Simulation summary

Crystal	Space group	Case	Functional	Remark	Result
zirconium diboride	No. 191	nickel hopping between interstitial positions	DFT (r2SCAN)	-	q_Bader(Ni) at the transition state -0.54 e; μ(Ni) at the transition state 0.0 μB; V_rel (saddle point) 16.9 Å^3; minimum Ni-B distance at the transition state 1.80 angstrom; minimum Ni-Zr distance at the transition state 2.11 angstrom
pristine NiAl(110)	-	surface Ni atom (bonded to 6 Al and 4 Ni, and to Ga of the adsorbate; 0.2 Å below the adsorbate-free surface's top heavy atom; one of 2 alike) beside reacted GaEt3 (split into C4H10Ga (on Al and Ni) and C2H5 (on Al and Ni)), surface concentration Γ = 1.08 nm⁻²	r²SCAN on r²SCAN+rVV10 geometries	other products may be lower	ground-state q_Bader(Ni) -1.74 e; Q_Bader of Ni (final state, incl. core-hole charge) -0.93 e